We ran PBEsol on r2SCAN geometries on an Ag dopant on a W site in W₂C (tungsten semicarbide) [P3̄1m, No. 162] (remark: not checked against measurements) and found that its solution energy (against bulk Ag and bulk W) is 2.51 eV. We ran DFT-r2SCAN on O trapped at a vacancy of Ti in TiSi2 [Cmcm] (O next to 3 Si, including the vacancy's formation, O taken from H2O with release of H2, removed Ti referred to the pure element) (remark: not checked against measurements) and found that its solution energy (without zero-point energy) is 3.70 eV and its solution energy (with zero-point energy) is 3.49 eV.